Formula	Symmetry	Method	Magnetization M [Bohr magnetons per atom]
AgNi	Cmmm, No. 65	EV93	0.22
TiMn2B	Cmcm	PBEsol	0.11